DFT results

Task: estimate the PBEsol on HSE06 geometries result for iron at an interstitial site (Feᵢ) in Si-I (charge 0, spin 1, about Td symmetry, nucleus: Si with 4 Si at 2.35 to 2.36 Å, 4.52 Å from the atom with the most spin, mean of 12 alike).
Answer: Voronoi atomic spin population ρ 0.004 electrons